Relaxed structures from a DFT study of Au on Ga's site at the As core of the Lomer edge dislocation in GaAs (F-43m)

They can include metastable forms and reference structures, such as a clean host or a free molecule. Learned potentials proposed many of the starting structures, and made any amorphous part.

The defect in the dipole's cell (As280AuGa279), relaxed in r2SCAN:
560
Lattice="19.9079 -20.1493 -2.0116 19.9108 20.1493 1.9971 0 0 16.0337" pbc="T T T"
Ga 19.942 -18.011 0.004
As 22.04 -16.586 0.008
As 18.045 -16.548 0.012
Ga 20.447 -12.305 -0.008
Ga 24.42 -12.283 -0.011
Ga 16.559 -12.148 -0.02
Ga 12.638 -11.979 -0.007
As 26.505 -10.883 -0.01
As 18.551 -10.77 -0.02
As 22.442 -10.819 -0.023
As 10.62 -10.673 -0.003
As 14.647 -10.682 -0.009
Ga 8.637 -6.677 -0.002
Ga 12.612 -6.679 -0.006
Ga 16.519 -6.572 -0.014
Ga 20.379 -6.478 -0.013
Ga 24.398 -6.448 0.002
Ga 28.473 -6.375 -0.008
Ga 32.582 -6.379 -0.011
As 10.622 -5.367 -0.007
As 6.731 -5.224 0
As 14.516 -5.23 -0.015
As 18.366 -5.036 -0.011
As 22.326 -5.023 -0.008
As 26.371 -4.958 -0.002
As 34.693 -4.977 -0.011
As 30.528 -4.854 -0.01
Ga 9.404 -1.238 -0.006
Ga 11.84 -1.239 -0.007
Ga 5.549 -0.818 0.001
Ga 15.683 -0.82 -0.009
Ga 1.532 -0.741 0.004
Ga 19.695 -0.741 -0.01
Ga 23.731 -0.696 -0.009
Ga 37.318 -0.699 -0.011
Ga 27.823 -0.618 -0.009
Ga 33.231 -0.622 -0.012
As 19.549 -19.418 2.004
Ga 22.25 -15.152 2.005
Ga 18.289 -15.111 1.997
As 20.322 -13.686 2.014
As 24.339 -13.742 1.995
As 16.479 -13.522 1.99
Ga 18.542 -9.371 1.98
Ga 22.458 -9.38 1.984
Ga 26.497 -9.395 1.994
Ga 30.521 -9.403 1.993
Ga 10.619 -9.33 2.001
Ga 14.636 -9.335 1.995
As 8.608 -8.016 2.004
As 12.63 -8.018 1.998
As 16.588 -7.937 1.99
As 20.477 -7.903 1.99
As 24.463 -7.928 1.993
As 28.509 -7.876 1.994
Ga 10.624 -4.035 1.999
Ga 6.847 -3.861 2.005
Ga 14.401 -3.866 1.993
Ga 18.169 -3.625 1.994
Ga 22.136 -3.594 1.994
Ga 26.23 -3.51 2
Ga 34.827 -3.522 1.993
Ga 30.529 -3.361 1.994
As 8.798 -2.517 1.997
As 12.447 -2.52 1.994
As 5.12 -2.214 2.005
As 16.119 -2.213 1.994
As 20.053 -2.145 1.995
As 24.063 -2.113 1.996
As 36.988 -2.121 1.992
As 28.231 -2.015 1.997
As 32.824 -2.025 1.992
Ga 8.18 1.912 2.001
Ga 13.046 1.91 1.998
Ga 4.054 2.089 2.013
Ga 17.178 2.1 1.996
Ga 21.192 2.149 1.995
Ga 25.13 2.209 1.995
Ga 35.909 2.181 2.004
Ga 28.791 2.688 1.992
Ga 32.258 2.683 1.991
As 10.611 3.108 2
As 6.234 3.466 2
As 14.989 3.467 1.998
As 19.096 3.586 1.997
As 23.068 3.64 1.996
As 26.769 3.938 1.994
As 34.284 3.927 1.988
As 30.527 4.282 1.992
Ga 8.592 7.721 2.001
Ga 12.628 7.719 2
Ga 16.707 7.865 1.999
Ga 20.702 7.901 1.998
Ga 24.596 8.01 1.996
Ga 28.514 8.173 1.994
As 10.613 9.242 2.001
As 14.628 9.264 2
As 18.687 9.336 1.999
As 22.61 9.397 1.998
As 26.505 9.472 1.997
Ga 24.645 13.587 1.998
Ga 16.763 13.679 2
Ga 20.772 13.673 1.999
As 18.822 15.121 2
As 22.786 15.111 1.999
Ga 19.944 -18.011 4.005
As 22.04 -16.578 4.007
As 18.062 -16.526 3.998
Ga 20.443 -12.26 3.996
Ga 24.425 -12.289 4.001
Ga 16.553 -12.147 3.996
Ga 12.636 -11.978 4.002
As 26.505 -10.886 4
As 18.537 -10.757 3.989
As 22.451 -10.814 3.999
As 10.619 -10.673 4.005
As 14.644 -10.68 4
Ga 8.633 -6.673 4.008
Ga 12.605 -6.675 4.002
Ga 16.508 -6.565 3.993
Ga 20.376 -6.482 3.995
Ga 24.379 -6.473 3.999
Ga 28.467 -6.38 3.998
Ga 32.578 -6.381 3.997
As 10.618 -5.364 4.004
As 6.727 -5.22 4.011
As 14.51 -5.226 3.997
As 18.363 -5.038 3.996
As 22.322 -5.026 3.997
As 26.357 -4.974 3.998
As 34.69 -4.979 3.996
As 30.522 -4.857 3.997
Ga 9.402 -1.244 4.004
Ga 11.84 -1.245 4.001
Ga 1.537 -0.75 4.014
Ga 5.556 -0.826 4.014
Ga 15.682 -0.821 3.999
Ga 19.694 -0.739 3.998
Ga 23.73 -0.693 3.998
Ga 37.316 -0.705 3.999
Ga 27.825 -0.612 3.998
Ga 33.222 -0.628 4
As 7.751 0.524 4.005
As 13.483 0.527 4.001
As 3.676 0.683 4.015
As 17.556 0.698 3.999
As 21.587 0.749 3.999
As 25.625 0.822 3.999
As 35.411 0.8 4.002
As 31.767 1.344 3.995
As 29.281 1.353 3.997
Ga 10.609 4.636 4.005
Ga 6.395 4.909 4.007
Ga 14.826 4.911 4.003
Ga 18.882 5.01 4.001
Ga 22.85 5.055 4.001
Ga 26.68 5.31 3.998
Ga 34.377 5.302 3.991
Ga 30.529 5.58 3.997
As 8.575 6.213 4.006
As 12.647 6.213 4.004
As 16.792 6.411 4.003
As 20.812 6.478 4.002
As 24.664 6.634 4
As 28.518 6.84 3.999
As 32.54 6.837 3.995
Ga 14.638 10.754 4.004
Ga 18.685 10.781 4.004
Ga 22.611 10.791 4.002
Ga 26.515 10.817 4.001
As 16.676 12.218 4.004
As 20.669 12.249 4.003
As 24.565 12.219 4.003
As 12.628 12.272 4.004
Ga 22.98 16.523 4.004
Ga 19.008 16.552 4.004
As 21.091 17.998 4.003
As 19.547 -19.414 6.006
Ga 18.285 -15.11 5.998
Ga 22.248 -15.148 6.009
As 20.318 -13.684 5.979
As 24.337 -13.739 6.009
As 16.476 -13.522 6.003
Ga 18.536 -9.365 5.993
Ga 22.455 -9.38 6.015
Ga 26.495 -9.395 6.006
Ga 30.519 -9.403 6.002
Ga 10.618 -9.33 6.009
Ga 14.634 -9.334 6.004
As 8.607 -8.015 6.011
As 12.628 -8.017 6.005
As 16.583 -7.933 5.997
As 20.475 -7.901 6
As 24.461 -7.929 6.005
As 28.508 -7.876 6.003
Ga 10.621 -4.034 6.01
Ga 6.845 -3.86 6.019
Ga 14.398 -3.862 5.999
Ga 18.168 -3.623 5.999
Ga 22.136 -3.593 6
Ga 26.229 -3.51 5.996
Ga 34.824 -3.524 6.001
Ga 30.525 -3.364 6
As 8.796 -2.515 6.011
As 12.444 -2.517 6.01
As 5.117 -2.213 6.02
As 16.117 -2.212 6.003
As 20.053 -2.144 6.001
As 24.062 -2.112 6
As 36.987 -2.126 6.001
As 28.229 -2.016 5.999
As 32.817 -2.033 6
Ga 8.182 1.91 6.011
Ga 13.045 1.91 6.006
Ga 4.053 2.092 6.017
Ga 17.178 2.1 6.004
Ga 21.191 2.148 6.004
Ga 25.13 2.209 6.004
Ga 35.913 2.195 5.998
Ga 28.791 2.689 6.001
Ga 32.257 2.68 6
As 10.612 3.107 6.009
As 6.237 3.463 6.012
As 14.988 3.467 6.006
As 19.096 3.586 6.005
As 23.068 3.64 6.005
As 26.768 3.938 6.003
As 34.28 3.93 5.998
As 30.527 4.281 6.001
Ga 8.592 7.718 6.011
Ga 12.628 7.719 6.008
Ga 16.706 7.865 6.007
Ga 20.701 7.901 6.006
Ga 24.596 8.01 6.004
Ga 28.513 8.173 6.003
As 10.611 9.242 6.01
As 14.627 9.264 6.008
As 18.686 9.336 6.008
As 22.609 9.398 6.006
As 26.504 9.473 6.005
Ga 24.644 13.587 6.008
Ga 16.761 13.678 6.008
Ga 20.771 13.672 6.008
As 18.821 15.119 6.007
As 22.785 15.111 6.008
Ga 19.938 -18.008 8.009
As 18.037 -16.551 7.982
As 22.025 -16.562 8.019
Ga 20.43 -12.292 7.997
Ga 24.413 -12.28 8.015
Ga 16.553 -12.146 8.011
Ga 12.634 -11.978 8.011
As 26.501 -10.883 8.011
As 18.538 -10.759 7.992
As 22.434 -10.817 8.023
As 10.617 -10.672 8.013
As 14.642 -10.68 8.008
Ga 8.634 -6.676 8.017
Ga 12.608 -6.677 8.009
Ga 16.509 -6.56 7.996
Ga 20.377 -6.474 8.002
Ga 24.394 -6.45 7.997
Ga 28.471 -6.377 8.006
Ga 32.58 -6.38 8.006
As 10.619 -5.366 8.014
As 6.729 -5.224 8.021
As 14.509 -5.223 8.007
As 18.363 -5.033 8.003
As 22.325 -5.021 8.002
As 26.368 -4.96 7.999
As 34.691 -4.978 8.006
As 30.525 -4.855 8.006
Ga 9.401 -1.239 8.016
Ga 11.838 -1.239 8.013
Ga 5.551 -0.818 8.027
Ga 15.682 -0.82 8.008
Ga 1.534 -0.749 8.021
Ga 19.695 -0.741 8.007
Ga 23.73 -0.696 8.006
Ga 37.314 -0.705 8.003
Ga 27.821 -0.618 8.005
Ga 33.221 -0.63 8
As 7.748 0.528 8.017
As 13.483 0.53 8.011
As 3.667 0.695 8.024
As 17.556 0.698 8.008
As 21.587 0.748 8.007
As 25.623 0.821 8.007
As 35.409 0.799 7.993
As 29.278 1.35 8.005
As 31.764 1.341 8.003
Ga 10.608 4.636 8.014
Ga 6.393 4.91 8.017
Ga 14.825 4.911 8.011
Ga 18.882 5.009 8.01
Ga 22.85 5.055 8.009
Ga 26.679 5.31 8.007
Ga 34.374 5.301 8.004
Ga 30.528 5.58 8.005
As 8.574 6.214 8.016
As 12.646 6.213 8.013
As 16.791 6.411 8.011
As 20.812 6.478 8.01
As 24.664 6.634 8.008
As 28.517 6.84 8.007
As 32.538 6.837 8.004
Ga 14.638 10.754 8.013
Ga 18.684 10.781 8.012
Ga 22.61 10.791 8.011
Ga 26.514 10.817 8.009
As 16.675 12.218 8.013
As 20.669 12.249 8.012
As 24.564 12.218 8.011
As 12.627 12.272 8.013
Ga 19.007 16.548 8.013
Ga 22.98 16.52 8.015
As 21.091 17.993 8.014
As 19.544 -19.406 10.017
Ga 18.283 -15.139 9.972
Ga 22.209 -15.114 10.031
As 20.239 -13.689 9.967
As 24.313 -13.723 10.026
As 16.477 -13.535 10.006
Ga 18.551 -9.359 9.989
Ga 26.501 -9.386 10.014
Ga 30.524 -9.401 10.011
Ga 10.621 -9.333 10.018
Ga 14.642 -9.337 10.012
Ga 22.492 -9.346 10.023
As 8.609 -8.018 10.021
As 12.632 -8.019 10.016
As 16.583 -7.926 10.004
As 20.486 -7.893 10.001
As 24.486 -7.896 9.995
As 28.515 -7.872 10.011
Ga 10.625 -4.034 10.017
Ga 6.846 -3.86 10.025
Ga 14.4 -3.863 10.011
Ga 18.168 -3.624 10.009
Ga 22.137 -3.596 10.01
Ga 26.229 -3.514 10.009
Ga 34.826 -3.522 10.009
Ga 30.528 -3.361 10.01
As 8.798 -2.517 10.019
As 12.446 -2.516 10.017
As 5.118 -2.213 10.027
As 16.118 -2.211 10.012
As 20.054 -2.145 10.011
As 24.063 -2.114 10.01
As 36.987 -2.121 10.009
As 28.229 -2.017 10.01
As 32.823 -2.026 10.009
Ga 8.177 1.914 10.023
Ga 13.045 1.913 10.016
Ga 4.045 2.104 10.032
Ga 17.178 2.1 10.012
Ga 21.191 2.147 10.012
Ga 25.129 2.208 10.012
Ga 35.902 2.178 9.992
Ga 28.789 2.685 10.01
Ga 32.253 2.68 10.007
As 10.609 3.109 10.019
As 6.229 3.47 10.025
As 14.988 3.468 10.015
As 19.096 3.586 10.014
As 23.067 3.639 10.013
As 26.767 3.937 10.011
As 34.278 3.925 10.006
As 30.523 4.28 10.009
Ga 8.588 7.722 10.021
Ga 12.626 7.719 10.017
Ga 16.706 7.865 10.015
Ga 20.7 7.9 10.014
Ga 24.595 8.01 10.013
Ga 28.512 8.173 10.011
As 10.61 9.242 10.018
As 14.626 9.264 10.017
As 18.686 9.335 10.016
As 22.609 9.397 10.014
As 26.503 9.472 10.013
Ga 24.644 13.586 10.017
Ga 16.761 13.678 10.017
Ga 20.771 13.671 10.017
As 18.821 15.118 10.018
As 22.785 15.109 10.019
Ga 19.934 -18 12.021
As 22.018 -16.554 12.028
As 18.059 -16.509 12.018
Au 20.521 -12.278 12.01
Ga 16.59 -12.163 12.009
Ga 24.395 -12.248 12.026
Ga 12.648 -11.982 12.019
As 26.509 -10.875 12.019
As 10.626 -10.675 12.022
As 14.663 -10.683 12.016
As 18.544 -10.74 11.976
As 22.464 -10.721 12.023
Ga 8.637 -6.677 12.025
Ga 12.612 -6.677 12.018
Ga 16.517 -6.566 12.012
Ga 20.379 -6.481 12.012
Ga 24.392 -6.461 12.015
Ga 28.472 -6.376 12.015
Ga 32.582 -6.379 12.014
As 10.621 -5.366 12.021
As 6.73 -5.224 12.027
As 14.514 -5.225 12.016
As 18.366 -5.035 12.013
As 22.325 -5.025 12.014
As 26.366 -4.964 12.015
As 34.692 -4.977 12.014
As 30.527 -4.854 12.015
Ga 9.403 -1.238 12.022
Ga 11.839 -1.238 12.019
Ga 5.548 -0.817 12.031
Ga 15.682 -0.819 12.016
Ga 1.53 -0.742 12.029
Ga 19.695 -0.742 12.016
Ga 23.731 -0.697 12.015
Ga 37.317 -0.7 12.013
Ga 27.822 -0.618 12.015
Ga 33.229 -0.623 12.014
As 7.746 0.526 12.025
As 13.483 0.531 12.019
As 3.667 0.696 12.031
As 17.557 0.698 12.016
As 21.588 0.748 12.016
As 25.624 0.821 12.016
As 35.418 0.811 12.012
As 29.28 1.349 12.014
As 31.766 1.343 12.013
Ga 10.603 4.638 12.023
Ga 6.375 4.923 12.031
Ga 14.824 4.911 12.02
Ga 18.881 5.009 12.018
Ga 22.849 5.055 12.018
Ga 26.678 5.309 12.016
Ga 34.371 5.3 12.009
Ga 30.525 5.579 12.014
As 8.566 6.217 12.026
As 12.644 6.214 12.021
As 16.791 6.411 12.02
As 20.812 6.477 12.019
As 24.663 6.633 12.017
As 28.516 6.839 12.015
As 32.536 6.836 12.011
Ga 14.64 10.754 12.021
Ga 18.685 10.781 12.021
Ga 22.611 10.79 12.019
Ga 26.516 10.816 12.018
As 16.676 12.218 12.021
As 20.67 12.248 12.021
As 24.565 12.217 12.02
As 12.63 12.273 12.022
Ga 22.979 16.523 12.023
Ga 19.007 16.551 12.021
As 21.09 17.998 12.023
As 19.546 -19.406 14.026
Ga 22.222 -15.14 14.05
As 20.283 -13.699 14.049
As 24.318 -13.732 14.016
As 16.495 -13.533 14.018
Ga 18.575 -9.387 14.002
Ga 26.506 -9.385 14.022
Ga 10.625 -9.334 14.026
Ga 14.649 -9.339 14.02
Ga 22.506 -9.341 14.019
As 8.612 -8.019 14.027
As 12.636 -8.02 14.02
As 16.601 -7.944 14.009
As 20.492 -7.898 14.019
As 24.495 -7.892 14.039
As 28.519 -7.871 14.021
Ga 10.627 -4.034 14.025
Ga 6.848 -3.861 14.031
Ga 14.401 -3.863 14.02
Ga 18.169 -3.625 14.018
Ga 22.138 -3.596 14.019
Ga 26.229 -3.513 14.02
Ga 34.828 -3.521 14.018
Ga 30.53 -3.361 14.019
As 8.8 -2.517 14.025
As 12.447 -2.516 14.022
As 5.12 -2.214 14.032
As 16.119 -2.211 14.02
As 20.055 -2.146 14.02
As 24.063 -2.114 14.02
As 36.988 -2.119 14.018
As 28.229 -2.017 14.02
As 32.825 -2.025 14.018
Ga 8.175 1.914 14.029
Ga 13.045 1.912 14.023
Ga 4.035 2.11 14.034
Ga 17.178 2.1 14.021
Ga 21.192 2.148 14.021
Ga 25.13 2.208 14.021
Ga 35.925 2.202 14.016
Ga 28.791 2.685 14.019
Ga 32.258 2.68 14.017
As 10.608 3.109 14.026
As 6.226 3.469 14.029
As 14.989 3.468 14.023
As 19.096 3.586 14.022
As 23.068 3.639 14.022
As 26.769 3.937 14.02
As 34.28 3.929 14.015
As 30.526 4.279 14.018
Ga 8.593 7.726 14.029
Ga 12.63 7.719 14.026
Ga 16.708 7.865 14.024
Ga 20.702 7.9 14.023
Ga 24.598 8.009 14.021
Ga 28.517 8.172 14.019
As 10.616 9.245 14.027
As 14.629 9.264 14.025
As 18.687 9.335 14.025
As 22.611 9.397 14.023
As 26.507 9.471 14.022
Ga 24.645 13.586 14.024
Ga 16.763 13.679 14.025
Ga 20.771 13.672 14.025
As 18.822 15.12 14.025
As 22.786 15.11 14.026
Ga 18.311 -15.129 14.058
As 7.748 0.526 16.03
As 13.484 0.53 16.027
As 3.669 0.695 16.035
As 17.557 0.698 16.025
As 21.588 0.748 16.025
As 25.624 0.821 16.025
As 35.42 0.812 16.02
As 29.28 1.349 16.023
As 31.767 1.343 16.021
Ga 10.606 4.637 16.03
Ga 6.381 4.92 16.031
Ga 14.825 4.911 16.028
Ga 18.882 5.01 16.026
Ga 22.851 5.055 16.026
Ga 26.681 5.31 16.023
Ga 34.384 5.304 16.017
Ga 30.531 5.58 16.021
As 8.57 6.216 16.03
As 12.646 6.213 16.029
As 16.792 6.411 16.028
As 20.813 6.478 16.027
As 24.665 6.634 16.025
As 28.52 6.839 16.024
As 32.544 6.836 16.021
Ga 10.618 10.749 16.031
Ga 14.641 10.755 16.029
Ga 18.686 10.781 16.029
Ga 22.612 10.79 16.027
Ga 26.517 10.816 16.026
As 16.678 12.219 16.03
As 20.67 12.249 16.029
As 24.566 12.217 16.028
As 12.632 12.273 16.03
Ga 22.979 16.525 16.03
Ga 19.008 16.553 16.029
As 21.09 18 16.03
